cubic ordered InSb0.75As0.25 [P-43m, no. 215] | r2SCAN+D4 | energy of mixing from InSb and InAs in the F-43m structure 17.51 meV/atom